Computed values

According to DFT (r2SCAN), Mg3TaS4 in Cmmm has a near-Fermi-level density of states (DOS, window half-width ≈ 0.2 eV) of 0.366 states/eV per atom.
At the mBEEF level, HfNi$_{2}$PdSi$_{4}$ in Pm (uniaxial strain ε = -2.4% along [001]) shows a near-Fermi-level density of states (DOS, window half-width ≈ 0.2 eV) of 0.377 states/eV per atom.
According to MS-B86bl, La$_{2}$MnNi$_{3}$Si$_{4}$ in P$\bar{4}$m2 has a near-Fermi-level density of states (DOS, window half-width ≈ 0.2 eV) of 0.536 states/eV per atom, a spin polarization P close to the Fermi level of 14.81 % and a largest on-site spin moment of 3.317 μ_B.
At the PBEsol+D3(BJ) level, Au$_{2}$SrZn$_{2}$ in P4/nmm shows a near-Fermi-level density of states (DOS, window half-width ≈ 0.2 eV) of 0.456 states/eV per atom.
At the hybrid DFT (HSE06) level, Fe$_{2}$S$_{6}$Sr in P$\bar{3}$1m shows a near-Fermi-level density of states (DOS, window half-width ≈ 0.2 eV) of 0.256 states/eV per atom.
At the r2SCAN+rVV10 level, L10 IrTi (strained +5.4% in shear between [001] and [100]) shows a near-Fermi-level density of states (DOS, window half-width ≈ 0.2 eV) of 0.858 states/eV per atom, a mean carrier speed at the Fermi energy of 4.586 10⁵ m/s, an E$_{strained}$ − E$_{unstrained}$ of 11.06 meV per atom and a shear stress σ$_{s}$ of 4.448 GPa.
According to DFT (PBEsol), CrHfMnO$_{6}$ in P312 (at the lattice parameters of TiMnCrO$_{6}$) has a near-Fermi-level density of states (DOS, window half-width ≈ 0.2 eV) of 0.451 states/eV per atom, a spin polarization P close to the Fermi level of 100 % and a largest on-site spin moment of 2.632 μ_B.
According to LAK, Sb4GaAs5 in I-4 (on the lattice of In4GaAs5) has a near-Fermi-level density of states (DOS, window half-width ≈ 0.2 eV) of 0.457 states/eV per atom.
At the DFT (PBEsol) level, Cu$_{8}$Ga in I4/mmm shows a near-Fermi-level density of states (DOS, window half-width ≈ 0.2 eV) of 0.325 states/eV per atom.
According to vdW-DF-cx, Sr2MgNbO6 in C2/m (-1.5% biaxial strain in the (001) plane) has a near-Fermi-level density of states (DOS, window half-width ≈ 0.2 eV) of 0.661 states/eV per atom.
According to vdW-DF-cx, AgZn$_{5}$ in Cmmm (uniaxial strain ∥ [010]: -2.25%, transverse dimensions constant) has a near-Fermi-level density of states (DOS, window half-width ≈ 0.2 eV) of 0.290 states/eV per atom.
At the DFT (r2SCAN) level, Ca$_{2}$InIr$_{2}$ in Immm shows a near-Fermi-level density of states (DOS, window half-width ≈ 0.2 eV) of 0.428 states/eV per atom.
At the rev-vdW-DF2 level, MoS$_{2}$Te$_{2}$Ti in P$\bar{6}$m2 (at the lattice parameters of ZrMoS$_{2}$Te$_{2}$) shows a near-Fermi-level density of states (DOS, window half-width ≈ 0.2 eV) of 0.638 states/eV per atom, a spin polarization P close to the Fermi level of 33.62 % and a largest on-site spin moment of 0.185 μ_B.
At the DFT (r2SCAN) level, Ge$_{2}$NiPd$_{2}$Ti in P$\bar{4}$m2 shows a near-Fermi-level density of states (DOS, window half-width ≈ 0.2 eV) of 1.038 states/eV per atom.
At the DFT (LDA) level, C$_{2}$MoSi in P$\bar{4}$m2 (at a pressure of 2.5 GPa) shows a near-Fermi-level density of states (DOS, window half-width ≈ 0.2 eV) of 0.674 states/eV per atom and a mean carrier speed at the Fermi energy of 3.918 10⁵ m/s.
At the PBEsol+SOC level, Cu$_{6}$NiPt in P4/mmm shows a near-Fermi-level density of states (DOS, window half-width ≈ 0.2 eV) of 0.526 states/eV per atom.
According to MS1, Fe$_{5}$Pt$_{3}$ in I$\bar{4}$m2 (at a pressure of 3 GPa) has a near-Fermi-level density of states (DOS, window half-width ≈ 0.2 eV) of 0.646 states/eV per atom, a spin polarization P close to the Fermi level of -61.09 % and a largest on-site spin moment of 3.107 μ_B.
According to DFT (PBEsol), CoGaNi$_{2}$ in P4/mmm has a near-Fermi-level density of states (DOS, window half-width ≈ 0.2 eV) of 1.075 states/eV per atom, a mean carrier speed at the Fermi energy of 2.078 10⁵ m/s, a spin polarization P close to the Fermi level of -68.85 % and a largest on-site spin moment of 1.231 μ_B.
At the WC level, dimanganese boride in I4/mcm (uniaxial strain ε = -1.5% along [100]) shows a near-Fermi-level density of states (DOS, window half-width ≈ 0.2 eV) of 0.828 states/eV per atom.
According to DFT (PBEsol), Ag$_{4}$Ni$_{5}$ in I4/m has a near-Fermi-level density of states (DOS, window half-width ≈ 0.2 eV) of 1.242 states/eV per atom, a spin polarization P close to the Fermi level of -54.24 % and a largest on-site spin moment of 0.520 μ_B.
At the DFT (LDA) level, Ir$_{3}$Mo$_{2}$Zn in P4/mmm shows a near-Fermi-level density of states (DOS, window half-width ≈ 0.2 eV) of 0.548 states/eV per atom.
At the DFT (r2SCAN) level, NbW3Mo in Fmm2 (+1% uniaxial strain along [010]) shows a near-Fermi-level density of states (DOS, window half-width ≈ 0.2 eV) of 0.416 states/eV per atom and a uniaxial stress σ (positive in tension) of 2.985 GPa.
At the hybrid DFT (HSE06) level, CoMnZn$_{2}$ in I4/mmm (at a pressure of 9 GPa) shows a near-Fermi-level density of states (DOS, window half-width ≈ 0.2 eV) of 0.224 states/eV per atom, a spin polarization P close to the Fermi level of 13.25 % and a largest on-site spin moment of 3.851 μ_B.
According to DFT (r2SCAN), As$_{2}$La$_{4}$TeW in P2/m has a near-Fermi-level density of states (DOS, window half-width ≈ 0.2 eV) of 0.969 states/eV per atom, a Voigt–Reuss–Hill shear modulus of 30.22 GPa, a Hill Young's modulus E$_{H}$ of 78.05 GPa, a Poisson's ratio from the Hill-averaged bulk and shear moduli of 0.291, a longitudinal wave speed c$_{L}$ in a polycrystal of 3.853 km s⁻¹ and a shear sound speed (polycrystalline) of 2.091 km s⁻¹.